Y2SiP (Cmcm) / r²SCAN+rVV10 / bulk elastic modulus 90 GPa